DFT results

Calculations on ScAuZn11 [C2/m] with r2SCAN yield a bandwidth of hyperbolic dispersion of 0.00 eV and a mean interband ε″ (800–2500 nm) of 45. With r2SCAN+rVV10 shifted to the HSE06 gap, we obtain for Sc2Cs3Cl9 [No. 167] a photon energy at which the direct absorption coefficient reaches 1 μm⁻¹ of 5.56 eV, a computed absorption onset relative to the band gap of 0.16 eV, a photon energy at which the direct absorption coefficient reaches 10 μm⁻¹ of 5.61 eV, an α_direct at λ = 589 nm of 0.00 per μm and a η_max of an ideal 0.5 μm thick solar cell (direct transitions only) of 0.0 %. With r2SCAN+rVV10, we obtain for MoInS2 [No. 194] an average volume per atom of 20 Å3/atom. Calculations on HfK4O4 [No. 2] with r2SCAN yield a minimum Hf–O interatomic distance of 1.96 angstrom and a minimum K–O interatomic distance of 2.63 angstrom. With r2SCAN, we obtain for Fe2Mg3La4 [No. 10] an average volume per atom of 28 Å3/atom. With r2SCAN, we obtain for VCrLa2S6 [No. 14] a mean energy of the filled vanadium 3d states measured from the valence band edge of -2.03 eV, a n(S 3p) per atom summed over filled states of 4.7 and a mean energy of the filled sulfur 3p states measured from the valence band edge of -2.84 eV. With r2SCAN, we obtain for Zr2PTe [R3m] a volume-normalised absorption cross-section of a small spherical particle in water over 400–700 nm of 17 μm²/μm³ and a volume-normalised absorption cross-section of a small spherical particle in water over 700–1350 nm of 7.7 μm²/μm³. With r2SCAN, we obtain for YMg2Pt2 [Cmc21] an ε_1 at 633 nm of -9.8 and an imaginary part of the dielectric function at 633 nm of 15. With r2SCAN, we obtain for Ga3Zn4CaSr2 [No. 115] a CIE 1976 lightness of 81, a CIELAB a* of 0.00, a color parameter b* of -1 and a CIE 1976 a,b chroma of 1. With r2SCAN, we obtain for SnGa3Rh4La2 [No. 115] a bulk elastic modulus of 124 GPa. With r2SCAN+rVV10, we obtain for C4H8ClLiO2 [No. 19] a pressure coefficient of the band gap dE_g/dP of 75.1 meV/GPa, a computed bandgap volume deformation potential α_V of -1.00 eV, a computed volume deformation potential of the minimum direct band gap of -0.82 eV and a K of 13.3 GPa. Calculations on K4MgCl6 [R-3c] with r2SCAN+rVV10 yield an absolute value of eQV_zz/h at the chlorine nucleus of 8.04 MHz and a maximum chlorine nuclear quadrupole resonance (NQR) frequency of 4.09 MHz. Calculations on NiAs-type CoAs with HSE06 yield a maximum absolute local magnetic moment on Co (atomic-sphere integration) of 1.36 μ_B. Calculations on Cu3Se2F2 [P21/c] with r2SCAN yield an elastic constant C44 of 15.4 GPa, an elastic constant C55 of 18.5 GPa, an elastic constant C66 of 11.5 GPa, an elastic constant C15 of -8.6 GPa, an elastic constant C25 of 5.2 GPa and an elastic constant C35 of -21.6 GPa. With r2SCAN+rVV10, we obtain for HgHI [No. 5] a m_e*[010] of 0.50 m_e, an effective electron mass along a* of 0.69 m_e and a m_e*[001] of 3.4 m_e. With r2SCAN+rVV10, we obtain for the 237Np Mössbauer parameters of NpPd2K2Se4 [No. 12] an isomer shift (IS) at the Np site relative to NpAl2 of 5 mm/s. Calculations on V2CuSe2S2 [No. 216] with r2SCAN yield a n(Cu 3d) per atom summed over filled states of 9.6, a copper 3d band centre (filled states only, Fermi level at zero) of -2.64 eV, a n(V 3d) per atom summed over filled states of 3.7, a vanadium 3d band centre (filled states only, Fermi level at zero) of -2.50 eV, a n(Se 4p) per atom summed over filled states of 4.6 and a selenium 4p band centre (filled states only, Fermi level at zero) of -3.25 eV. Calculations on NpDy2N4 [No. 55] with r2SCAN (remark: 4f levels left out) yield an E_hull of 0.0 meV per atom, a density ρ of 10.53 g/cm³ and a total moment (4f moments not included) of 0.00 μB per formula unit. With r2SCAN+rVV10, we obtain for CrN2Se2 [No. 12] a ħω_p of 0.64 eV, a √⟨v_F²⟩ of 2.13 ×10⁵ m/s, a product of resistivity and mean free path of 288 ×10⁻¹⁶ Ω m², a smallest principal plasma frequency of 0.02 eV, a maximum Drude plasma frequency of 1.03 eV and a resistivity × MFP along the best axis of 122 ×10⁻¹⁶ Ω m². Calculations on C12H12Cl2CuN4O10 [No. 2] with r2SCAN+rVV10 shifted to the HSE06 gap yield a refractive index in the long-wavelength limit of 1.69, an optical permittivity ε_opt of 2.86, a refractive index at a wavelength of 589 nm of 1.72, a birefringence in the long-wavelength limit of 0.288, a birefringence at 589 nm of 0.313 and an Abbe value of 34. With r2SCAN+U, we obtain for CoNa2F4 [No. 55] a magnetic moment of 0.0 μB/atom. With r2SCAN+rVV10, we obtain for AgLa4Te3 [No. 13] an Ag 4d contribution to N(E_F) in states per eV per Ag atom of 0.049, a La 5d contribution to N(E_F) in states per eV per La atom of 1.20, a La 4f contribution to N(E_F) in states per eV per La atom of 0.15, a Te 5s contribution to N(E_F) in states per eV per Te atom of 0.008 and a Te 5p contribution to N(E_F) in states per eV per Te atom of 0.086. Calculations on NbK3Se4 [No. 62] with r2SCAN+rVV10 yield a K/μ of 2.23, a longitudinal wave velocity of 2.97 km s⁻¹, a transverse sound velocity of 1.58 km s⁻¹, a mean acoustic wave velocity of 1.76 km s⁻¹, a Debye temperature of 165 K and a minimum lattice contribution to the thermal conductivity of 0.34 W m⁻¹ K⁻¹. Calculations on Zn5AuPt6 [No. 71] with r2SCAN yield an elastic constant C44 of 77.1 GPa, an elastic constant C55 of 94.4 GPa and an elastic constant C66 of 80.8 GPa.